Calculated properties

At the r2SCAN+rVV10 level, rhombohedral BiSb3Te6 (R-3m) shows an elastic stiffness C11 of 74.9 GPa, an elastic stiffness C12 of 19.2 GPa, an elastic stiffness C13 of 18.5 GPa, an elastic stiffness C33 of 33.0 GPa, an elastic stiffness C44 of 20.5 GPa and an elastic stiffness C14 of 10.6 GPa.
According to r²SCAN, RbNiPaS3 (Cmcm) has a me* along a of 4.5 mₑ.